First-principles data

HSE06 at r²SCAN's lattice predicts that the complex formed by the oxygen vacancy and silicon on the indium site in cubic In₂O₃ (charge +3, C1 symmetry, local vibrational mode: the highest of 4) (remark: its lab check passed, but had no case like this) has a harmonic frequency of 854 1/cm.
r²SCAN+rVV10//rev-vdW-DF2 gives Ru(dmbd)(CO)3 adsorbed on Ru(0001) precovered with 7.5 CO per nm² (1.59 nm² cell, dmbd: 2,3-dimethylbutadiene) (remark: the same calculation in rev-vdW-DF2 missed its lab check on clean surfaces; a ligand is bound by another atom than usual; an adsorbed state may be short-lived) a change in adsorption energy relative to the clean surface (positive = weaker binding) of 0.45 eV.
r2SCAN gives Zn at the Cu(111)/Ta-terminated rock-salt TaN(111) coincidence interface (interfacial solute density of one atom per 0.72 nm², 13:9 surface cells in coincidence at 13.9°, TaN side strained by -2.3% and -2.3%) (remark: this method missed its lab check; an idealized interface, with no sites tried inside the TaN; the partner has distorted; the conductor would break within itself first) a Rice-Wang strengthening energy per solute atom (positive = strengthening, negative = embrittling), solute remaining on the Cu surface of -0.18 eV and a work of separation with solute minus that without, per area (solute on the Cu side of the fracture) of -0.04 J/m².
DD-PBE0 on HSE06 geometries gives nickel on the silicon site in Si₂N₂O (Cmc2₁, orthorhombic) (charge -2, spin 1, about C1 symmetry, nucleus: Si with 1 O at 1.65 Å and 3 N at 1.65 to 1.75 Å, 3.04 Å from the atom with the most spin) a Voronoi spin population of the atom of 0.005 electrons.
r²SCAN+rVV10 gives the band of the antisymmetric Ta-N stretch of NH bonded to three Ta (mixed with the skeletal bend at NH bonded to three Ta; the higher in wavenumber of 2 such; 7 modes per cell) on θ-TaN(0001), with a full layer of NH in the places of the next N (in-plane cell area of 0.9 nm²) (remark: such values missed their lab check in r2SCAN+rVV10; an idealized termination) a harmonic band position averaged over modes with intensities as weights of 506 1/cm and a harmonic wavenumber with deuterium substituted for hydrogen of 436 1/cm.
ωB97X-D3(BJ) predicts that gaseous CoF(iPr-amd)⁻ (triplet, anion of: (N,N'-diisopropylacetamidinato)fluorocobalt) has a Hirshfeld charge on Co of 0.00 e, a Hirshfeld charge on F of -0.45 e, a stockholder (Hirshfeld) charge of the N,N'-diisopropylacetamidinato ligand of -0.55 e, a Hirshfeld ρs(Co) of 1.93, a Hirshfeld ρs(F) of 0.04 and a Hirshfeld spin population on the N,N'-diisopropylacetamidinato ligand of 0.03.
HSE06 on r²SCAN geometries predicts that an In atom (bonded to 6 O; 3.98 Å from the defect) at an O vacancy (charge +2; the missing O was bonded to 1 In and 2 Ga; nearest metals In at 2.2 Å, Ga at 2.4 Å, Ga at 2.8 Å, Ga at 2.9 Å and Zn at 3.0 Å) in amorphous In-Ga-Zn oxide (In:Ga:Zn = 1:3:2) (remark: such values missed their lab check, which had only other elements; a learned potential made the glass) has a ¹¹⁵In NQCC (C_Q) of -193 MHz.
r²SCAN+rVV10 predicts that polar orthorhombic (Pca21) HfO2 with Y on 3.12% of the cation sites and V on 3.12% of the cation sites (stress-free, one quasi-random Hf30YVO64 cell, single domain, axis 1 the long one and 3 along the polarization as counted from fluorite) (remark: not checked against measurements) has a piezoelectric coefficient d33 of -2.1 pm/V, a piezoelectric coefficient d31 of -5.8 pm/V, a piezoelectric coefficient d32 of -2.1 pm/V, a piezoelectric coefficient d15 of -4.5 pm/V, a piezoelectric coefficient d24 of 6.9 pm/V and a d33,f (clamped film, along c) of -4.22 pm/V.
binary-encounter-Bethe (BEB) theory on G0W0 levels//ωB97X-D3(BJ) predicts that gaseous PO2 (name: phosphorus dioxide) (remark: not checked against measurements) has a peak position of the electron-impact ionization cross section of 90 eV.
rev-vdW-DF2//r²SCAN+rVV10 gives the etch step (*F)(*O)2(*OH)GaF2 → the surface without it + GaF3(g) (GaF3 leaving; once the site has reacted with 3 HF) on β-Ga₂O₃(010) (clean surface) (simulation cell of 1.37 nm²) (remark: not checked against measurements; other bonds change too; the surface is metastable, as it has a lower form) a reaction energy to separated products of 3.33 eV and an E_des of the gaseous product of 2.67 eV.
r2SCAN gives a (210)-oriented surface of Ir (Fm3̄m, cubic) (15.5 Å slab, with a stepped cut in a cell of 4.71 × 7.19 Å at 77°, for the outermost Ir atom) a QTAIM atomic charge of -0.09 e and a nearest-neighbour Ir-Ir distance of 2.554 Å.
r2SCAN gives the complex formed by nitrogen on the selenium site and chlorine on the selenium site in 2H-WSe₂ (2H polytype, at the measured lattice, charge 0, C3v symmetry, local vibrational mode: the 2nd highest of 3) a mode kinetic energy fraction on the defect N of 0.91, a mode kinetic energy fraction on the defect Cl of 0.04 and an inclination to the c axis of the motion of the nitrogen atom in the defect of 1 deg.
HSE06 on r²SCAN geometries predicts that an O atom (bonded to 1 In, 2 Ga and 1 Zn; 3.34 Å from the defect) at an O vacancy with one H 2.7 Å away (charge -1; as H on metal; the missing O was bonded to 1 In, 1 Ga and 1 Zn; the metals nearest to the vacant site are In at 1.3 Å, Ga at 1.6 Å, Zn at 2.7 Å, In at 3.1 Å and Ga at 3.4 Å) in InGaZnO₄ quenched into the amorphous state at 270 K ps⁻¹ (remark: such values missed their lab check; a learned potential made the glass; metals trap two of the electrons, and in HSE06 such forms are almost never as stable as charge +1) has a NQCC C_Q for ¹⁷O of -1.62 MHz.
r²SCAN+rVV10 gives the reaction O-H* + Hf(NEtMe)4 → O-Hf(NEtMe)3* + HNEtMe (first ligand exchange) on monoclinic HfO₂(1̄11) hydroxylated to 2.3 terminal OH/nm² and 2.3 bridging OH/nm², with 2.3 H₂O/nm² (in-plane supercell area of 1.31 nm²) (remark: so low a frequency is only rough) a lower bound on the imaginary frequency of the transition state of 113 1/cm.
r²SCAN+rVV10//rev-vdW-DF2 predicts that the surface reaction CH₃CCH₃_ads → CH₃CCH₂_ads + H_ads on NiSi(010) terminated by both Ni and Si atoms (axis convention b < a < c) (remark: not checked against measurements) has a ΔEr (each adsorbed species calculated separately) of -0.11 eV.
PBEsol on HSE06 geometries predicts that C on O's site next to Si on Al's site in α-Al2O3 (R-3c) (charge +2, spin 1/2, about C1 symmetry, nucleus: Si with 5 O at 1.78 to 1.92 Å and 1 C at 1.87 Å, part of the defect, 1.87 Å from the atom with the most spin) has a Voronoi spin population of the atom of 0.001 electrons.